{"compound": "the gas-phase reaction Hf(NMe2)3(NC4H8) → Hf(NMe2)3 + NC4H8", "system": "NC4H8: pyrrolidino", "method": "PBE0-D3(BJ)", "remark": "not checked against measurements", "bond dissociation enthalpy at 298 K [kJ/mol]": 368.8, "reaction entropy at 298 K and 1 bar [J/(mol K)]": 177}
{"compound": "gas-phase reaction PdMe2(cod) → PdMe2 + cod", "system": "cod: 1,5-cyclooctadiene", "method": "CCSD(T)//PBE0-D3(BJ)", "remark": "not checked against measurements", "bond dissociation enthalpy at 298 K [kJ/mol]": 174.4}
{"compound": "gas-phase reaction CH2 → CH + H", "method": "r2SCAN-D4//PBE0-D3(BJ)", "remark": "the program warned about an electronic state", "bond dissociation enthalpy at 298 K [kJ/mol]": 453.2}
{"compound": "the gas-phase reaction Ti(OMe)3(OEt) → Ti(OMe)2(OEt) + OMe", "method": "ωB97M(2)//PBE0-D3(BJ)", "remark": "not checked against measurements", "bond dissociation enthalpy at 298 K [kJ/mol]": 391.5}